| Crystal | Case | Functional | Remark | Result |
|---|---|---|---|---|
| α-cristobalite SiO2(101) surface with 4.9 single silanol groups per nm² | C atom (in C6H17N3Zr; bonded to 3 H and N; one of 5 alike) of the adsorbed product of the step O-Zr(NMe2)3* + O → O-Zr(NMe2)2(NMeCH2)* + OH (earlier: Zr(NMe2)4 binds at O-H and loses NMe2 as HNMe2), coverage 0.61 per nm² | r²SCAN ΔSCF on r²SCAN+rVV10 geometries | not checked against measurements; the product may have lower forms | core-level C 1s binding-energy shift (relative to C bonded to 3 H and N in gaseous Zr(NMe2)4, a mean over 8 such atoms) -0.17 eV; initial-state part of the C 1s shift (relative to C bonded to 3 H and N in gaseous Zr(NMe2)4, a mean over 8 such atoms) 0.42 eV; final-state (screening) part of the C 1s shift (relative to C bonded to 3 H and N in gaseous Zr(NMe2)4, a mean over 8 such atoms) -0.59 eV |
| hydroxylated monoclinic HfO2(-111) slab carrying 2.3 terminal OH groups, 2.3 bridging OH groups and 2.3 H2O molecules per square nanometer of surface | C atom (in C5H5Mg; bonded to H, 2 C and Mg; one of 5 alike) of the adsorbed product of the step O-H* + MgCp2 → O-Mg(C5H5)* + CpH, coverage 0.76 per nm² | PBEsol ΔSCF on r²SCAN+rVV10 geometries | not checked against measurements; the product may have lower forms | core-level C 1s binding-energy shift (relative to C bonded to H, 2 C and Mg in gaseous MgCp2) -1.15 eV |